Computed values

r2SCAN+rVV10 run on N/1H-WS2 (one N atom, free-standing monolayer, one top-side V_S), at the transition state for passing through (remark: a lower path may be missing) finished: deformation energy E_def of the sheet = 3.95 eV, net spin magnetic moment μ_s = 1 μB